Calculated properties

Q: What does DFT (r2SCAN) give for monoclinic Nb2 O8 Sc1 Y1 (P2, no. 3)?
A: The formation energy per atom is -3.39 eV per atom.

Task: estimate the DFT (r2SCAN) result for orthorhombic Cu1 Mg1 Ni1 Y2 (Cmmm, no. 65) (remark: doubtful: it includes the strain energy of another functional's geometry).
Answer: formation energy per atom -0.30 eV per atom

Q: What does DFT-PBEsol give for rhombohedral Br1 Ca2 N1 (R-3m, no. 166)?
A: The formation energy per atom is -1.57 eV per atom.

Task: estimate the PBE+D3 result for Sn2Si3CGe4 (Imm2).
Answer: formation energy per atom 0.33 eV per atom

Task: estimate the DFT-PBE result for Na4Li2MnCl8 (I4/mmm).
Answer: formation energy per atom -1.69 eV per atom

Experiment gives Sb2O4 (orthorhombic, Pna21) a formation enthalpy of -214 kcal/mol (298 K).
Task: estimate the LAK result for beta-SbO2 (remark: doubtful: it includes the strain energy of another functional's geometry).
Answer: formation energy per atom -1.66 eV per atom

Task: estimate the BLYP result for SrZrAl2Ge2 (Imm2) (remark: doubtful: it includes the strain energy of another functional's geometry).
Answer: formation energy per atom -0.33 eV per atom

Task: estimate the DFT-PBEsol result for tetragonal Al2 As1 O8 P1 (I-4, no. 82).
Answer: formation energy per atom -2.38 eV per atom

Task: estimate the optB88-vdW result for orthorhombic Ge2 Ni1 Pd1 (Pmc2_1, no. 26) (remark: doubtful: it includes the strain energy of another functional's geometry).
Answer: formation energy per atom -0.27 eV per atom

Q: What does PET-MAD-S 1.6+D3(BJ) (machine-learned potential) give for a 2D form of trigonal Bi1 I3 (P-31m, no. 162) (number of layers: 1)?
A: The formation energy per atom is -0.72 eV per atom.

Task: estimate the DFT-PBE result for MnFe2Co (P4mm).
Answer: formation energy per atom 0.01 eV per atom

Task: estimate the DFT (r2SCAN) result for monoclinic Al1 Ga1 In3 Sb5 (Pm, no. 6).
Answer: formation energy per atom -0.22 eV per atom

Task: estimate the DFT-PBE result for cubic Co4 La1 Sc3 Te4 (P-43m, no. 215).
Answer: formation energy per atom -0.72 eV per atom

Q: What does PBE+D3 give for Ga2AlInAs2Bi2 (Pm)?
A: The formation energy per atom is -0.14 eV per atom.

Task: estimate the DFT (r2SCAN) result for hexagonal Rh2 Th1 (P6_3/mmc, no. 194).
Answer: formation energy per atom -0.84 eV per atom

Q: What does DFT (r2SCAN) give for monoclinic O8 Ti1 V1 W2 (Cm, no. 8) (remark: doubtful: it includes the strain energy of another functional's geometry)?
A: The formation energy per atom is -2.46 eV per atom.

Q: What does PBE+D3(BJ) give for monoclinic C2 Ge1 Si3 (C2, no. 5) (remark: doubtful: it includes the strain energy of another functional's geometry)?
A: The formation energy per atom is 0.20 eV per atom.

Task: estimate the DFT (LDA) result for orthorhombic Hf1 S4 Sn1 (Imma, no. 74) (remark: doubtful: it includes the strain energy of another functional's geometry).
Answer: formation energy per atom -1.01 eV per atom

Q: What does PET-OMat-S (machine-learned potential) give for rhombohedral Bi1 Na1 S1 Se1 (R3m, no. 160)?
A: The formation energy per atom is -0.74 eV per atom.

Task: estimate the DFT (LDA) result for orthorhombic O4 Ti1 W1 (Pmma, no. 51) (remark: doubtful: it includes the strain energy of another functional's geometry).
Answer: formation energy per atom -2.78 eV per atom

Task: estimate the PET-OMat-S (machine-learned potential) result for Ga2Al3Sb5 (Imm2).
Answer: formation energy per atom -0.14 eV per atom

Task: estimate the DFT-PBE result for Rh2CoCu3Ni2 (Fmm2).
Answer: formation energy per atom 0.09 eV per atom

Q: What does DFT-PBEsol give for cubic Ba3 Sr1 (Fm-3m, no. 225)?
A: The formation energy per atom is 0.00 eV per atom.

Q: What does DFT-PBEsol give for monoclinic As4 In5 Sb1 (Cm, no. 8)?
A: The formation energy per atom is -0.16 eV per atom.

In the lab, In2O3 (Ia-3) shows a formation enthalpy of -930.9 kJ/mol (298 K).
Task: estimate the SevenNet-0 (machine-learned potential) result for bixbyite In2O3 (Ia-3, no. 206).
Answer: formation energy per atom -1.63 eV per atom

Task: estimate the optB88-vdW result for trigonal Fe1 Mn3 Te4 (P-3m1, no. 164) (remark: doubtful: it includes the strain energy of another functional's geometry).
Answer: formation energy per atom 0.12 eV per atom

Task: estimate the DFT-PBEsol result for rhombohedral Li2 Mo1 O6 Zr1 (R3, no. 146).
Answer: formation energy per atom -2.50 eV per atom

Q: What does PET-OMAD-S (machine-learned potential) give for monoclinic As1 Ca2 P5 (Cm, no. 8)?
A: The formation energy per atom is -0.65 eV per atom.

Q: What does DFT (r2SCAN) give for tetragonal Na2 Nb1 O6 Ta1 (P4mm, no. 99) (remark: doubtful: it includes the strain energy of another functional's geometry)?
A: The formation energy per atom is -2.84 eV per atom.

Task: estimate the DFT (LDA) result for h-ZrRuP (P-62m, no. 189).
Answer: formation energy per atom -1.23 eV per atom

Task: estimate the DFT-PBEsol result for tetragonal Ba2 O6 Sn1 Ti1 (P4/mmm, no. 123).
Answer: formation energy per atom -2.76 eV per atom

Experimentally, GeSe (Pnma) has a formation enthalpy of -50.3 kJ/mol (298.15 K, fluorine combustion calorimetry).
Task: estimate the DFT (LDA) result for alpha-GeSe (Pnma, no. 62) (remark: doubtful: it includes the strain energy of another functional's geometry).
Answer: formation energy per atom -0.21 eV per atom